Q: What does PBEsol give for the (10-10) surface of Zr2Fe3Si (space group P63/mmc) (8.5 Å film)?
A: The net spin moment is 0.71 μB per atom.

Q: What does PBEsol give for the (110) surface of Cr3Pd7 (space group C2/m) (14.9 Å film) (remark: not the ground state)?
A: The net spin moment is 0.96 μB per atom.